DFT results

| Formula | Space group | Theory | Result |
|---|---|---|---|
| Sc4AlN2S | P-6m2, No. 187 | r²SCAN | electrons per atom (filled shells, S 3p) 4.8; band centre from the Fermi level (filled shells, S 3p) -4.73 eV |
| LaRu2RhB2 | Cmmm, No. 65 | r²SCAN | electrons per atom (filled shells, La 5d) 2.1; band centre from the Fermi level (filled shells, La 5d) -2.75 eV; electrons per atom (filled shells, La 4f) 0.3; band centre from the Fermi level (filled shells, La 4f) -1.61 eV; electrons per atom (filled shells, Ru 4d) 7.2; band centre from the Fermi level (filled shells, Ru 4d) -2.43 eV |
| YMg2Au3 | P-3m1, No. 164 | r²SCAN | electrons per atom (filled shells, Y 4d) 2.4; band centre from the Fermi level (filled shells, Y 4d) -2.66 eV; electrons per atom (filled shells, Au 5d) 9.7; band centre from the Fermi level (filled shells, Au 5d) -4.99 eV |
| Ba6Ru3O14 | P3, No. 143 | r²SCAN | electrons per atom (filled shells, Ba 5p) 5.8; band centre from the Fermi level (filled shells, Ba 5p) -12.29 eV; electrons per atom (filled shells, Ru 4d) 5.6; band centre from the Fermi level (filled shells, Ru 4d) -5.42 eV; electrons per atom (filled shells, O 2p) 4.9; band centre from the Fermi level (filled shells, O 2p) -3.84 eV |
| Hg2TeS | P-4m2, No. 115 | r2SCAN+rVV10 | electrons per atom (filled shells, Hg 5d) 10; band centre from the Fermi level (filled shells, Hg 5d) -6.92 eV; electrons per atom (filled shells, Te 5s) 1.9; band centre from the Fermi level (filled shells, Te 5s) -11.25 eV; electrons per atom (filled shells, Te 5p) 4.8; band centre from the Fermi level (filled shells, Te 5p) -2.37 eV |
| Ba3Au8Bi3 | C2/m, No. 12 | r2SCAN+rVV10 | electrons per atom (filled shells, Ba 5p) 6.0; band centre from the Fermi level (filled shells, Ba 5p) -13.68 eV; electrons per atom (filled shells, Au 5d) 9.8; band centre from the Fermi level (filled shells, Au 5d) -4.34 eV; electrons per atom (filled shells, Bi 6s) 1.9; band centre from the Fermi level (filled shells, Bi 6s) -11.07 eV |
| RbKTl2Te2 | P-3m1, No. 164 | r2SCAN+rVV10 | electrons per atom (filled shells, Rb 4p) 6.0; band centre from the valence band top (filled shells, Rb 4p) -12.10 eV; electrons per atom (filled shells, K 3p) 6.0; band centre from the valence band top (filled shells, K 3p) -14.97 eV; electrons per atom (filled shells, Tl 6s) 1.9; band centre from the valence band top (filled shells, Tl 6s) -5.35 eV |
| Cu3Ag | C2/m | r²SCAN | electrons per atom (filled shells, Cu 3d) 9.8; band centre from the Fermi level (filled shells, Cu 3d) -2.82 eV; electrons per atom (filled shells, Ag 4d) 9.8; band centre from the Fermi level (filled shells, Ag 4d) -5.24 eV |
| AgCrSe2 (silver chromium diselenide) | R-3m, No. 166 | r²SCAN | electrons per atom (filled shells, Ag 4d) 9.9; band centre from the valence band top (filled shells, Ag 4d) -3.73 eV; electrons per atom (filled shells, Cr 3d) 4.7; band centre from the valence band top (filled shells, Cr 3d) -2.33 eV; electrons per atom (filled shells, Se 4p) 4.7; band centre from the valence band top (filled shells, Se 4p) -3.21 eV |
| BaCaAu2P2 | P-3m1, No. 164 | r²SCAN | electrons per atom (filled shells, Ba 5p) 6.0; band centre from the Fermi level (filled shells, Ba 5p) -14.24 eV; electrons per atom (filled shells, Au 5d) 9.7; band centre from the Fermi level (filled shells, Au 5d) -5.55 eV; electrons per atom (filled shells, P 3p) 4.5; band centre from the Fermi level (filled shells, P 3p) -3.55 eV |
| Ta3Mn3N | I41md, No. 109 | r²SCAN | electrons per atom (filled shells, Ta 5d) 3.9; band centre from the Fermi level (filled shells, Ta 5d) -2.76 eV; electrons per atom (filled shells, Mn 3d) 5.7; band centre from the Fermi level (filled shells, Mn 3d) -2.85 eV; electrons per atom (filled shells, N 2p) 4.1; band centre from the Fermi level (filled shells, N 2p) -6.49 eV |
| Y3ScSn2 | Ibam, No. 72 | r²SCAN | electrons per atom (filled shells, Y 4d) 2.0; band centre from the Fermi level (filled shells, Y 4d) -1.50 eV; electrons per atom (filled shells, Sc 3d) 1.8; band centre from the Fermi level (filled shells, Sc 3d) -1.07 eV; electrons per atom (filled shells, Sn 5s) 1.4; band centre from the Fermi level (filled shells, Sn 5s) -7.43 eV |
| Rb2TiI4F2 | C2/m, No. 12 | r2SCAN+rVV10 | electrons per atom (filled shells, F 2p) 5.5; band centre from the valence band top (filled shells, F 2p) -4.85 eV |
| HfRuRhGa | F-43m, No. 216 | r²SCAN | electrons per atom (filled shells, Hf 5d) 2.9; band centre from the Fermi level (filled shells, Hf 5d) -3.43 eV; electrons per atom (filled shells, Ru 4d) 7.5; band centre from the Fermi level (filled shells, Ru 4d) -2.63 eV; electrons per atom (filled shells, Rh 4d) 8.3; band centre from the Fermi level (filled shells, Rh 4d) -3.45 eV |
| C2H8N6O2 | Pna21, No. 33 | r2SCAN+rVV10 | electrons per atom (filled shells, N 2p) 3.7; band centre from the valence band top (filled shells, N 2p) -4.76 eV |
| Ba20Ga5Rh7O44 | Pm, No. 6 | r²SCAN | electrons per atom (filled shells, Ba 5p) 5.9; band centre from the Fermi level (filled shells, Ba 5p) -11.60 eV; electrons per atom (filled shells, Ga 4s) 0.5; band centre from the Fermi level (filled shells, Ga 4s) -6.07 eV; electrons per atom (filled shells, Ga 4p) 0.8; band centre from the Fermi level (filled shells, Ga 4p) -3.79 eV |